Simulation summary

Q: What does r2SCAN give for LiSb (P4/mmm)?
A: The lattice parameter along the a axis is 3.173 angstrom and the c-axis lattice parameter is 4.259 angstrom.

Task: estimate the PBEsol result for Ti$_6$CN$_5$ (P2/m).
Answer: lattice parameter along the a axis 5.171 angstrom, b-axis length 2.981 angstrom, c-axis lattice parameter 7.309 angstrom and ∠(a, c) of the conventional cell 90.03 deg